Computed values

formula, space group, system, theory, result
aluminum antimonide, -, "mercury substitutional on aluminum, 1 out of 27", PET-OMat-S (machine-learned potential), substitution energy 0.8 eV
Ti4IrRh, P4/mmm, "(110) surface, 8.6 Å slab", MGGAC, E_vac − EF 4.3 eV